First-principles data

Within DFT-r2SCAN, an O atom (bonded to 3 In and 1 Zn; 3.37 Å from the defect) at an O vacancy holding two H (charge 0; as two H on metals; the missing O was bonded to 2 In and 2 Zn; nearest metals Zn at 1.8 Å, Zn at 2.0 Å, In at 2.2 Å, Ga at 3.4 Å and Ga at 3.5 Å) in amorphous InGaZnO4 (cooled at 270 K/ps) (remark: not checked against measurements; a learned potential made the glass; includes a lasting rearrangement of the glass; with the core hole its sign may differ) is found to have an initial-state ΔBE(O 1s) vs. the O mean in the defect-free film of 0.12 eV and an O 1s binding energy shift in the initial-state approximation, relative to the same atom without the defect of -0.53 eV. Within DFT-r2SCAN, an O atom (bonded to 1 In, 1 Ga and 1 Zn; to 1 In, 1 Ga and 2 Zn without the defect; 2.38 Å from the defect) at interstitial H (charge -1; as H on metal; nearest metals Ga at 1.5 Å, Ga at 1.9 Å, Ga at 3.1 Å, Ga at 3.6 Å and In at 3.8 Å) in amorphous 2:3:1 indium-gallium-zinc oxide (remark: not checked against measurements; a learned potential made the glass; usually not the lowest form at this charge; includes a lasting rearrangement of the glass; without the cell's charged background, about 0.2 eV higher per unit of positive charge; with the core hole its sign may differ) is found to have an initial-state ΔBE(O 1s) vs. the O mean in the defect-free film of -0.06 eV and an O 1s binding energy shift in the initial-state approximation, relative to the same atom without the defect of -0.10 eV.